Calculated properties

Compound & Symmetry & System & Theory & Result \\
\hline
rhombohedral ordered In$_{0.2}$Ga$_{0.6}$Al$_{0.2}$P & R3m & - & DFT-PBEsol & lowest q = 0 optical phonon frequency ν$_{opt}$ (minus sign if imaginary) 46.60 1/cm \\
rhombohedral Li$_9$P$_2$N & R$\bar{3}$m & +1.5% biaxial strain parallel to (10$\bar{1}$0) & DFT-PBEsol & lowest q = 0 optical phonon frequency ν$_{opt}$ (minus sign if imaginary) -74.34 1/cm; average high-frequency dielectric constant 5.721; n$_{avg}$ (long-wavelength limit, mean over directions) 2.392 \\
orthorhombic ScNbO$_4$ & Cmmm & - & DFT-PBEsol & lowest q = 0 optical phonon frequency ν$_{opt}$ (minus sign if imaginary) -113.0 1/cm \\
tetragonal PbTiO$_3$ & P4mm & - & PET-OMat-S (machine-learned potential) & lowest q = 0 optical phonon frequency ν$_{opt}$ (minus sign if imaginary) 93.90 1/cm \\
rhombohedral Ca$_2$Hg$_3$Sn & R$\bar{3}$m & - & SevenNet-0 (machine-learned potential) & lowest q = 0 optical phonon frequency ν$_{opt}$ (minus sign if imaginary) -27.77 1/cm \\
tetragonal LaC2 & I4/mmm & - & DFT-PBE & lowest q = 0 optical phonon frequency ν$_{opt}$ (minus sign if imaginary) 271.9 1/cm \\
InGaAlAs3 & P3m1 & -0.75% uniaxial strain along [11-20] & GFN1-xTB (tight binding) & lowest q = 0 optical phonon frequency ν$_{opt}$ (minus sign if imaginary) 10.03 1/cm \\
tetragonal NaAgO & I4/mmm & [001] axis strained uniaxially by +1% & DFT-PBE & lowest q = 0 optical phonon frequency ν$_{opt}$ (minus sign if imaginary) 54.50 1/cm; average high-frequency dielectric constant 4.440; n$_{avg}$ (long-wavelength limit, mean over directions) 2.107 \\
cubic NaSn$_3$ & Pm$\bar{3}$m & +2.4% uniaxial deformation along [001], cell otherwise fixed & MACE-MPA-0 (machine-learned potential) & lowest q = 0 optical phonon frequency ν$_{opt}$ (minus sign if imaginary) 18.51 1/cm \\
zinc-blende ZnSe & F-43m & +2% uniaxial strain along [111], other dimensions held & DFT-PBEsol & lowest q = 0 optical phonon frequency ν$_{opt}$ (minus sign if imaginary) 199.6 1/cm \\
orthorhombic BaPbSn$_2$O$_6$ & Pmm2 & - & SevenNet-0 (machine-learned potential) & lowest q = 0 optical phonon frequency ν$_{opt}$ (minus sign if imaginary) 39.61 1/cm \\
CdI2-type HfSe$_2$ & - & - & PET-MAD-S 1.6+D3(BJ) (machine-learned potential) & lowest q = 0 optical phonon frequency ν$_{opt}$ (minus sign if imaginary) 109.9 1/cm \\